a-HfO2 (6.7 OH/nm²), surface O atom (bonded to 3 Hf, and to S of the adsorbate; 2.5 Å below the adsorbate-free surface's top heavy atom) beside intact adsorbed SO2, coverage 0.84 per nm² / r2SCAN ΔSCF on r2SCAN+rVV10 geometries (remark: its lab check passed, but had no case like this; one small patch, and a learned potential made the glass) / core-level O 1s binding energy (from the vacuum level of the adsorbate-free surface, calibrated to one measured line): 535.82 eV / core-level O 1s binding-energy shift (relative to the substrate's own line): 1.47 eV / initial-state part of the O 1s shift (relative to the substrate's own line): 1.27 eV / final-state (screening) part of the O 1s shift (relative to the substrate's own line): 0.20 eV
HfZrO4 in Pc, La on Zr's site next to La on Zr's site, polar orthorhombic phase, Hf and Zr in alternate (001) planes, charge -1, spin 1/2, about C1 symmetry, nucleus: La with 8 O at 2.23 to 2.97 Å, part of the defect, 5.79 Å from the atom with the most spin / PBEsol on HSE06 geometries (remark: this charge is never the stable one; the isotropic part lacks core polarization) / isotropic ¹³⁹La hyperfine coupling a: -0.86 MHz / axial ¹³⁹La hyperfine coupling b (A∥ = a + 2b): 0.51 MHz